Simulation summary

## tetragonal TaP [I41md], unsupported 1.83-nm-thick nanosheet with (100) faces, made, 11-layer slab
PBEsol + non-self-consistent spin-orbit coupling on rescaled r2SCAN geometries results
remark: functionals differ widely on its moments
density of states at the Fermi level: 0.297 states/(eV atom)

## cubic Al [Fm-3m], tungsten atoms randomly occupying aluminum lattice sites, 2.9 defects per 100 lattice sites
r2SCAN on PBEsol geometries results
density of states at the Fermi level: 0.37 states/(eV atom)

## Ta [Im-3m], randomly placed Mo atoms on Ta sites, 3.0 per 100 lattice sites
LDA on PBEsol geometries results
density of states at the Fermi level: 1.2 states/(eV atom)

## CoSi2 [Fm-3m], randomly placed interstitial C atoms, 5.8 per 100 lattice sites, begun on the site that a DFT search chose
LDA on PBEsol geometries results
remark: the interstitials may not be on their most stable site
density of states at the Fermi level: 0.28 states/(eV atom)

## RuAl [Pm-3m], randomly placed Ru atoms on Al sites, 2.8 per 100 lattice sites, or 6% of the Al sites, begun with parallel moments
LDA on PBEsol geometries results
density of states at the Fermi level: 0.82 states/(eV atom)

## W [Im-3m], free-standing 4.94 nm thick (110) film, 22 atomic layers
DFT-r2SCAN results
density of states at the Fermi level: 0.420 states/(eV atom)

## orthorhombic ZrSi2 [Cmcm], silicon atoms randomly occupying zirconium lattice sites, Zr-site fraction 18%, overall site fraction 5.9/100
r2SCAN on PBEsol geometries results
remark: many defects may have changed form on relaxing; not fully relaxed
density of states at the Fermi level: 0.24 states/(eV atom)

## tetragonal Al3Zr [I4/mmm], unsupported Ø 0.79 nm nanowire with [110] axial orientation, made, D023, Al12Zr4 per 16-atom repeat
DFT-r2SCAN results
remark: magnetic here, unlike the bulk, perhaps spuriously; another spin state competes
density of states at the Fermi level: 0.443 states/(eV atom)

## trigonal Cu2Al3 [P-3m1], unsupported 1-nm-thick nanosheet with (0001) faces, made, 10 atomic layers thick, Al surface and Cu subsurface layers on each side, 0.95 Å apart before relaxation
PBEsol on rescaled r2SCAN geometries results
density of states at the Fermi level: 0.487 states/(eV atom)

## Ru [P63/mmc], randomly placed Hf atoms on Ru sites, 12.0 per 100 lattice sites
r2SCAN on PBEsol geometries results
density of states at the Fermi level: 0.80 states/(eV atom)

## cubic PtAl [P213], unsupported 0.73-nm-thick nanosheet with (100) faces, made, film of 6 atomic layers, two mixed Al/Pt surfaces cut 0.92 Å above the underlying Al/Pt layer, top surface covered with an ordered fluorine adlayer of 4.2 atoms nm⁻²
PBEsol + non-self-consistent spin-orbit coupling on rescaled r2SCAN geometries results
density of states at the Fermi energy per conductor atom: 0.268 states/(eV atom)

## tetragonal Ta2Si [I4/mcm], unsupported 1.6-nm-thick nanosheet with (110) faces, made, 15 atomic layers thick, Ta surface and Si subsurface layers on each side, 0.75 Å apart before relaxation
DFT-r2SCAN results
density of states at the Fermi level: 0.662 states/(eV atom)

## HfN [Fm-3m], randomly placed Ta atoms on Hf sites, 12.0 per 100 lattice sites, or 24% of the Hf sites
LDA on PBEsol geometries results
density of states at the Fermi level: 0.31 states/(eV atom)

## trigonal Pd2Al3 [P-3m1], unsupported Ø 0.76 nm nanowire with [2-1-10] axial orientation, made, 12-atom Al7Pd5 repeat unit
DFT-r2SCAN results
remark: partly reconstructed from the ideal cut
density of states at the Fermi level: 0.354 states/(eV atom)

## Ru2Al3 [I4/mmm], free-standing 0.63 nm diameter [100] nanowire, 7 atoms per repeat, as Al4Ru3
RPBE on rescaled r2SCAN geometries results
remark: its moments gain little, and may vanish with more k-points
density of states at the Fermi level: 1.02 states/(eV atom)

## cubic Mo [Im-3m], palladium atoms randomly occupying molybdenum lattice sites, 12.0 defects per 100 lattice sites
LDA on PBEsol geometries results
density of states at the Fermi level: 0.76 states/(eV atom)

## cubic Ni3Al [Pm-3m], atomic site-swapping disorder, long-range order parameter S = 0.49 (S = 1 fully ordered, S = 0 fully random), ferromagnetic starting moments
LDA on PBEsol geometries results
remark: any ferromagnetism of this host is weak, and may not be real
density of states at the Fermi level: 1.0 states/(eV atom)
energy per atom relative to the perfect crystal: 0.094 eV atom⁻¹

## cubic Ir [Fm-3m], fluorine atoms randomly occupying iridium lattice sites, 12.0 defects per 100 lattice sites
LDA on PBEsol geometries results
remark: the lattice partly rebuilt itself on relaxing
density of states at the Fermi level: 0.91 states/(eV atom)

## PdSi [Pnma], free-standing 0.73 nm diameter [100] nanowire, 16 atoms per repeat, as Pd8Si8
PBEsol + non-self-consistent spin-orbit coupling on rescaled r2SCAN geometries results
remark: partly reconstructed from the ideal cut
density of states at the Fermi level: 0.541 states/(eV atom)

## cubic AuAl2 [Fm-3m], unsupported 0.8-nm-thick nanosheet with (100) faces, made, 5-atomic-layer slab with two Al-terminated surfaces
DFT-r2SCAN results
density of states at the Fermi level: 0.604 states/(eV atom)

## orthorhombic Ni2Si [Pnma], unsupported Ø 0.64 nm nanowire with [100] axial orientation, made, 15-atom Ni10Si5 repeat unit
RPBE on rescaled r2SCAN geometries results
remark: partly reconstructed from the ideal cut; functionals differ widely on its moments
density of states at the Fermi level: 0.819 states/(eV atom)

## cubic TaN [Fm-3m], unsupported 1.87-nm-thick nanosheet with (110) faces, made, 12-layer slab
PBEsol on rescaled r2SCAN geometries results
density of states at the Fermi level: 0.362 states/(eV atom)

## NiSi [Pnma], randomly placed Al atoms on Si sites, 12.0 per 100 lattice sites, or 24% of the Si sites
r2SCAN on PBEsol geometries results
remark: a cell changed shape, which a film might not allow
density of states at the Fermi level: 0.23 states/(eV atom)

## trigonal Pt2Al3 [P-3m1], unsupported Ø 0.81 nm nanowire with [0001] axial orientation, made, 17-atom Al10Pt7 repeat unit
PBEsol + non-self-consistent spin-orbit coupling on rescaled r2SCAN geometries results
density of states at the Fermi level: 0.494 states/(eV atom)

## tetragonal WSi2 [I4/mmm], unsupported 3.12-nm-thick nanosheet with (001) faces, made, 24 atomic layers thick, Si surface and W subsurface layers on each side, 1.29 Å apart before relaxation
DFT-r2SCAN results
density of states at the Fermi level: 0.113 states/(eV atom)